Computed values

When a neutral missing O atom (V_O) in orthorhombic praseodymium orthogallate (oxygen-rich environment) is calculated with HSE06, the formation energy is 5.5 eV.